When Ga incorporated on the Si sublattice (GaSi) (site 4 of 6) in PdIrSi2 (Pmm2) (x_Ga = 16.7%) is calculated with DFT (PBEsol), the electronic density of states near the Fermi level (within about 0.4 eV) is 0.317 states/eV per atom. We ran DFT (PBEsol) on GeSiN2O (Cm) and found that its cell volume per atom is 13 Å³/atom. When AuAg2Rb3C6N6 (P-1) is calculated with DFT (PBE), the mean separation ⟨d⟩ between silver and its 2 closest neighbors is 2.037 Å. When S substituting for Cl (site 4 of 4) in Ba2Zr6BCl17 (I4/m) (1 in 17) is calculated with DFT (PBEsol) (remark: doubtful), the total spin moment per cell is 1 Bohr magnetons and the maximum site-projected spin moment is 0.139 Bohr magnetons. When the (11-20) Co3Si2 surface (P-6m2) (thickness t = 5.6 Å) is calculated with MACE-MPA-0 (machine-learned potential), the surface energy σ is 1.9 J/m². When the (1 1 1) diamond cubic Si surface (Fd-3m) (slab thickness 9.4 Å, H-passivated) is calculated with hybrid DFT (HSE06), the calculated bandgap energy is 1.8 eV. Experiment gives bulk Si (cubic, Fd-3m) a band gap of 1.12 eV (298 K). We ran DFT (r2SCAN) on the (0 1 0) ordered Zr0.5Ti0.5Si2 surface (Pmmn) (thickness t = 7.2 Å) (remark: doubtful) and found that its electronic density of states near the Fermi level (within about 0.2 eV) is 0.324 states/eV per atom. We ran optB88-vdW on a 2D sheet of NbS2Cl2 (C2/m) (number of layers: 1) and found that its E_vac − E_CBM is 4.2 eV.